Computed values

- single Pt atom adsorbed on the Au(111) surface at a biaxial tensile strain of 3%: transition-state theory on RPBE with r2SCAN+rVV10's prefactor (remark: not checked against measurements; the prefactor is assumed, and may be tenfold off) exchange rate per path with a surface atom at 25 °C 960000 s⁻¹, exchange rate per path with a surface atom at 100 °C 1.9e+07 s⁻¹, exchange rate per path with a surface atom at 250 °C 5.5e+08 s⁻¹, exchange rate per path with a surface atom at 400 °C 3.6e+09 s⁻¹
- In monomer on Ag(100): transition-state theory on PBEsol with r2SCAN+rVV10's prefactor (remark: the same calculation in r2SCAN+rVV10 missed its lab check on barriers; the prefactor is assumed, and may be tenfold off) exchange rate per path with a surface atom at 25 °C 45 s⁻¹, exchange rate per path with a surface atom at 100 °C 6300 s⁻¹, exchange rate per path with a surface atom at 250 °C 1.8e+06 s⁻¹, exchange rate per path with a surface atom at 400 °C 4.1e+07 s⁻¹
- Mo monomer on a monolayer of Ir strained pseudomorphically to Cu(111): transition-state theory on PBEsol (remark: not checked against measurements; the added element's arrangement is assumed; the prefactor is assumed, and may be tenfold off) exchange rate per path with a surface atom at 25 °C 4.6e-07 s⁻¹, exchange rate per path with a surface atom at 100 °C 0.0040 s⁻¹, exchange rate per path with a surface atom at 250 °C 140 s⁻¹, exchange rate per path with a surface atom at 400 °C 47000 s⁻¹
- a single V adatom on Al(100): transition-state theory on PBEsol with r2SCAN+rVV10's prefactor (remark: the same calculation in r2SCAN+rVV10 missed its lab check on barriers; the prefactor is assumed, and may be tenfold off; only a scale, as the barrier is under 3 kT) exchange rate per path with a surface atom at 400 °C 3.1e+11 s⁻¹